YbReMnSb<sub>2</sub> (ytterbium rhenium manganese antimonide) [#156] (+1.5% uniaxial strain along [0001]) was studied in RPBE, where its DOS near E<sub>F</sub> (about ±0.2 eV) equals 0.988 states/eV per atom, its spin polarization near E<sub>F</sub> equals 40.17 % and its maximum local spin moment equals 3.101 μ_B.

TaNbC<sub>2</sub> (tantalum niobium carbide) [#187] was studied in DFT (PBE), where its DOS near E<sub>F</sub> (about ±0.2 eV) equals 0.435 states/eV per atom and its average v<sub>F</sub> equals 6.148 10⁵ m/s.

Within DFT (r2SCAN), GaCu<sub>2</sub> intermetallic [#139] is found to have a DOS near E<sub>F</sub> (about ±0.2 eV) of 0.239 states/eV per atom and an average v<sub>F</sub> of 11.24 10⁵ m/s.

Co<sub>2</sub>Ni<sub>2</sub>PbGe (cobalt nickel lead germanide) [#156] (at 5 GPa) was studied in DFT (PBE), where its DOS near E<sub>F</sub> (about ±0.2 eV) equals 0.879 states/eV per atom.

Within DFT (r2SCAN), MoNbCSi [#160] is found to have a DOS near E<sub>F</sub> (about ±0.2 eV) of 0.821 states/eV per atom and an average v<sub>F</sub> of 3.649 10⁵ m/s.

CoRbPBr [#9] was studied in revPBE, where its DOS near E<sub>F</sub> (about ±0.2 eV) equals 0.113 states/eV per atom, its spin polarization near E<sub>F</sub> equals -50.10 % and its maximum local spin moment equals 1.640 μ_B.

Within DFT (PBE), fcc In is found to have a DOS near E<sub>F</sub> (about ±0.2 eV) of 0.478 states/eV per atom, an average v<sub>F</sub> of 13.81 10⁵ m/s, a Voigt–Reuss–Hill shear modulus of 3.03 GPa, an E<sub>VRH</sub> of 8.82 GPa, an elastic stiffness constant C<sub>11</sub> of 35.89 GPa and an elastic stiffness constant C<sub>12</sub> of 35.06 GPa. Measurements on In (A6, I4/mmm) find a shear modulus of 3.68 GPa. Measurements on In (face-centered tetragonal, I4/mmm) find a Young's modulus of 11 GPa (298 K).

Within DFT-LDA, Li2IrIn [F-43m] (at 5 GPa) is found to have a DOS near E<sub>F</sub> (about ±0.2 eV) of 0.292 states/eV per atom and an average v<sub>F</sub> of 8.433 10⁵ m/s.